Calculated properties

According to rev-vdW-DF2, the band of the O-H stretch of weakly hydrogen-bonded OH bonded to Si (the lower in wavenumber of 2 such; one mode per cell) at the reacting site before the step O-Hf(C5H5)2Cl* + H2O → O-Hf(C5H5)2(OH)* + HCl (earlier: HfCp2Cl2 binds at O-H and loses Cl as HCl) on α-cristobalite SiO₂(101) with a single-silanol density of 4.9 nm⁻² (1.6 nm² cell) has a d_avg of the bonds involved in the stretching mode of 0.979 angstrom.